Simulation summary

Formula	Case	Method	Remark	Result
bare tungsten(110)	reaction HfCpCl3 → Hf(C5H5)Cl2* + Cl* (HfCpCl3 = trichloro(cyclopentadienyl)hafnium) at a full inhibitor layer of bis(dimethylamino)dimethylsilane (bound by SiMe2(NMe2)2 → SiC4H12N* + C2H6N*; 1.3 per nm²), less one molecule per cell,, 1.48 nm² supercell, gas pressure 10 Pa	transition-state theory on optB88-vdW//r2SCAN+rVV10	not checked against measurements; an upper limit; with estimated vibrations	log₁₀ of the net reaction rate per surface site (s⁻¹) at 150 °C, side reactions ignored 4.1; log₁₀ of the net reaction rate per surface site (s⁻¹) at 250 °C, side reactions ignored 4.1; log₁₀ of the net reaction rate per surface site (s⁻¹) at 350 °C, side reactions ignored 3.8
non-crystalline SiO2 with 4.1 surface OH groups per square nanometer	reaction O-H* + Ru(tmm)(CO)3 → O-Ru(CO)3(tmm·H)* (Ru(tmm)(CO)3 = tricarbonyl(trimethylenemethane)ruthenium) at a full inhibitor layer of methanesulfonic acid (bound by MeSO3H + OH* → CH3SO3* + H2O; 3.4 per nm²), less one molecule per cell,, 1.45 nm² supercell, gas pressure 10 Pa	transition-state theory on optB88-vdW//r2SCAN+rVV10	not checked against measurements; from a constrained structure, not a true saddle; one patch of a glass that a learned potential made; the product can fall back, so it assumes a further step that takes 1 s; the slab has a lower form; with estimated vibrations	log₁₀ of the net reaction rate per surface site (s⁻¹) at 150 °C, side reactions ignored -11.5; log₁₀ of the net reaction rate per surface site (s⁻¹) at 250 °C, side reactions ignored -12.0; log₁₀ of the net reaction rate per surface site (s⁻¹) at 350 °C, side reactions ignored -12.4
bare Cu(111)	reaction RuO4 → RuO3* + O* at a full inhibitor layer of aniline (bound by aniline → C6H6N* + ½ H2; 5.4 per nm²), less one molecule per cell,, 1.48 nm² cell, gas at 10 Pa	transition-state theory on rev-vdW-DF2//r2SCAN+rVV10	not checked against measurements; from a constrained structure, not a true saddle; the adsorbed precursor is ionized, so this holds only at about one per cell; the rate leaves out the wait in a deeper state, so may be far too fast; the top may be a constrained point on the way into the layer; with estimated vibrations	log₁₀ of the net reaction rate per surface site (s⁻¹) at 150 °C, side reactions ignored -7.5; log₁₀ of the net reaction rate per surface site (s⁻¹) at 250 °C, side reactions ignored -6.0; log₁₀ of the net reaction rate per surface site (s⁻¹) at 350 °C, side reactions ignored -4.9
non-crystalline Al2O3 with 7.2 surface OH groups per square nanometer	reaction [C5H7O2]* + Ru(EtCp)2 → EtCp* + [C5H7O2]Ru(EtCp)* (Ru(EtCp)2 = bis(ethylcyclopentadienyl)ruthenium) at a full inhibitor layer of acetylacetone (enol) (bound by Hacac + OH* → C5H7O2* + H2O; 3.6 per nm²), less one molecule per cell,, 1.11 nm² supercell, gas pressure 10 Pa	transition-state theory on r2SCAN+rVV10	not checked against measurements; from a constrained structure, not a true saddle; one patch of a glass that a learned potential made; the final products' energy is unknown; the slab has a lower form; with estimated vibrations	log₁₀ of the net reaction rate per surface site (s⁻¹) at 150 °C, side reactions ignored -66.7; log₁₀ of the net reaction rate per surface site (s⁻¹) at 250 °C, side reactions ignored -54.5; log₁₀ of the net reaction rate per surface site (s⁻¹) at 350 °C, side reactions ignored -46.1
amorphous HfO2 with 6.7 OH per nm²	reaction HfCl4 → HfCl3* + Cl* at a full inhibitor layer of butanethiol (bound by BuSH + OH* → C4H9S* + H2O; 3.3 per nm²), less one molecule per cell,, 1.19 nm² cell, gas at 10 Pa	transition-state theory on ωB97M-V//r2SCAN+rVV10	not checked against measurements; one patch of a glass that a learned potential made; the product can fall back, so it assumes a further step that takes 1 s; with estimated vibrations	log₁₀ of the net reaction rate per surface site (s⁻¹) at 150 °C, side reactions ignored -5.5; log₁₀ of the net reaction rate per surface site (s⁻¹) at 250 °C, side reactions ignored -4.5; log₁₀ of the net reaction rate per surface site (s⁻¹) at 350 °C, side reactions ignored -3.8
clean NiAl(110)	reaction RuCp2 → C10H9Ru* + H* (by C-H scission; RuCp2 = bis(cyclopentadienyl)ruthenium), 0.92 nm² supercell, gas pressure 10 Pa	transition-state theory on optB88-vdW//r2SCAN+rVV10	r2SCAN+rVV10 missed its lab check on sticking probabilities; assumes that the H is carried off	log₁₀ of the net reaction rate per surface site (s⁻¹) at 150 °C, side reactions ignored -2.3; log₁₀ of the net reaction rate per surface site (s⁻¹) at 250 °C, side reactions ignored -1.8; log₁₀ of the net reaction rate per surface site (s⁻¹) at 350 °C, side reactions ignored -1.4; log₁₀ of the net reaction rate per surface site (s⁻¹) at 450 °C, side reactions ignored -1.1
bare ruthenium(0001)	reaction Hf(NMe2)4 → C8H23HfN4* + H* (by C-H scission; Hf(NMe2)4 = tetrakis(dimethylamido)hafnium) at a full inhibitor layer of diethyl sulfide (bound by Et2S → C2H5S* + C2H5*; 2.5 per nm²), less one molecule per cell,, 1.57 nm² supercell, gas pressure 10 Pa	transition-state theory on r2SCAN+rVV10	not checked against measurements; assumes that the H is carried off; no path to this product was searched; the inhibitors move aside, over an unknown barrier; with estimated vibrations	log₁₀ of the net reaction rate per surface site (s⁻¹) at 150 °C, side reactions ignored 0.7; log₁₀ of the net reaction rate per surface site (s⁻¹) at 250 °C, side reactions ignored -0.7; log₁₀ of the net reaction rate per surface site (s⁻¹) at 350 °C, side reactions ignored -1.6
β-Si3N4(0001) with 6.0 OH and 6.0 NH per nm²	reaction O-[C4H12NSi]* + HfCl4 → O-HfCl3* + [C4H12NSi]Cl at a full inhibitor layer of bis(dimethylamino)dimethylsilane (bound by SiMe2(NMe2)2 + H* → SiC4H12N* + C2H7N; 2.0 per nm²), 1.50 nm² cell, gas at 10 Pa	transition-state theory on optB88-vdW//r2SCAN+rVV10	not checked against measurements; the slab has a lower form; with estimated vibrations	log₁₀ of the net reaction rate per surface site (s⁻¹) at 150 °C, side reactions ignored -19.5; log₁₀ of the net reaction rate per surface site (s⁻¹) at 250 °C, side reactions ignored -16.0; log₁₀ of the net reaction rate per surface site (s⁻¹) at 350 °C, side reactions ignored -13.6
amorphous WO3 with 4.1 OH per nm² (a model of tungsten's native oxide)	reaction Ru(EtCp)2 → Ru(EtCp)* + EtCp* (Ru(EtCp)2 = bis(ethylcyclopentadienyl)ruthenium), 1.46 nm² cell, gas at 10 Pa	transition-state theory on HSE06-D3(BJ)//r2SCAN+rVV10	r2SCAN+rVV10 missed its lab check on sticking probabilities; a higher saddle may lie on the way; one patch of a glass that a learned potential made; the product can fall back, so it assumes a further step that takes 1 s; the saddle covers only part of the step; with estimated vibrations	log₁₀ of the net reaction rate per surface site (s⁻¹) at 150 °C, side reactions ignored -26.6; log₁₀ of the net reaction rate per surface site (s⁻¹) at 250 °C, side reactions ignored -24.1; log₁₀ of the net reaction rate per surface site (s⁻¹) at 350 °C, side reactions ignored -22.5; log₁₀ of the net reaction rate per surface site (s⁻¹) at 450 °C, side reactions ignored -21.4
bare platinum(111)	reaction HfCl4 → HfCl3* + Cl* at a full inhibitor layer of trimethoxy(propyl)silane (bound by Si(nPr)(OMe)3 → SiC6H15O3* + ½ H2; 1.8 per nm²), 1.67 nm² supercell, gas pressure 10 Pa	transition-state theory on rev-vdW-DF2//r2SCAN+rVV10	not checked against measurements; from a constrained structure, not a true saddle; the product can fall back, so it assumes a further step that takes 1 s; the top may be a constrained point on the way into the layer; with estimated vibrations	log₁₀ of the net reaction rate per surface site (s⁻¹) at 150 °C, side reactions ignored -3.7; log₁₀ of the net reaction rate per surface site (s⁻¹) at 250 °C, side reactions ignored -5.0; log₁₀ of the net reaction rate per surface site (s⁻¹) at 350 °C, side reactions ignored -6.2
hydroxylated (-111) surface of monoclinic ZrO2, with 4.5 bridging OH groups per nm²	reaction O-H* + MoCl5 → O-MoCl4* + HCl at a full inhibitor layer of butylphosphonic acid (bound by BuPO3H2 + OH* → PC4H10O3* + H2O; 4.5 per nm²), less one molecule per cell,, 1.33 nm² supercell, gas pressure 10 Pa	transition-state theory on r2SCAN+rVV10	not checked against measurements; a surface atom is drawn up, over an unknown barrier; an unconfirmed saddle; other bonds change too; the reference layer relaxed to a lower form; the separated products may be too high; with estimated vibrations	log₁₀ of the net reaction rate per surface site (s⁻¹) at 250 °C, side reactions ignored -8.3; log₁₀ of the net reaction rate per surface site (s⁻¹) at 400 °C, side reactions ignored -6.6; log₁₀ of the net reaction rate per surface site (s⁻¹) at 550 °C, side reactions ignored -5.4
clean TiN(100)	reaction [C5H7O2]* + Ru(EtCp)2 → EtCp* + [C5H7O2]Ru(EtCp)* (Ru(EtCp)2 = bis(ethylcyclopentadienyl)ruthenium) at a full inhibitor layer of acetylacetone (enol) (bound by Hacac → C5H7O2* + ½ H2; 3.4 per nm²), 1.78 nm² supercell, gas pressure 10 Pa	transition-state theory on rev-vdW-DF2//r2SCAN+rVV10	not checked against measurements; a structure isn't fully relaxed; a surface atom is drawn up, over an unknown barrier; from a constrained structure, not a true saddle; its electronic state is in doubt; the final products' energy is unknown; with estimated vibrations	log₁₀ of the net reaction rate per surface site (s⁻¹) at 150 °C, side reactions ignored -90.2; log₁₀ of the net reaction rate per surface site (s⁻¹) at 250 °C, side reactions ignored -73.1; log₁₀ of the net reaction rate per surface site (s⁻¹) at 350 °C, side reactions ignored -61.5